DFT results

We ran r2SCAN+rVV10 on orthorhombic HfOCl2 (Immm) and found that its formation energy is -2.63 eV/atom.

We ran HSE06 hybrid DFT on Th2Ge2NbN7 (P-421m) and found that its formation energy is -0.97 eV/atom.

We ran DFT (PBEsol) on triclinic ZrTiPt2 (P-1) and found that its formation energy is -0.98 eV/atom.

We ran r2SCAN meta-GGA on tetragonal Nb2V5Cd7 (P4/mmm) and found that its formation energy is 0.06 eV/atom.

We ran vdW-DF-cx on orthorhombic YAlSi (Cmcm) and found that its formation energy is -0.48 eV/atom.

We ran SCAN on triclinic BaLaSn2SiP3S12 (P1) and found that its formation energy is -0.96 eV/atom.

When layered perovskite Sr2MoO4 is calculated with r2SCAN meta-GGA, the formation energy is -2.75 eV/atom.

When tetragonal LaRu2Al2B (P4/mmm) is calculated with r2SCAN meta-GGA, the formation energy is -0.69 eV/atom.

When orthorhombic CsGeCl3 (caesium germanium chloride) (Cmc2_1) is calculated with r2SCAN+rVV10, the formation energy is -1.60 eV/atom.

When hexagonal Tl2TiW2Se6 (P-62m) is calculated with r2SCAN+rVV10, the formation energy is -0.67 eV/atom.

We ran optB86b-vdW on rhombohedral ScZr2B2N2 (R-3m) and found that its formation energy is -1.63 eV/atom.

We ran r2SCAN meta-GGA on tetragonal Ca5Sn2Ge2Te3 (P4/mmm) and found that its formation energy is -1.10 eV/atom.

We ran r2SCAN meta-GGA on orthorhombic MgAl3Si6 (Pmma) and found that its formation energy is 0.08 eV/atom.

We ran r2SCANh on triclinic Cs2LuGaO4 (P1) and found that its formation energy is -2.42 eV/atom.

We ran DFT (PBEsol) on orthorhombic LiMgCoB6 (Pmma) and found that its formation energy is -0.18 eV/atom.

We ran r2SCAN+rVV10 on tetragonal Y2SbTe3 (P-4m2) and found that its formation energy is -1.35 eV/atom.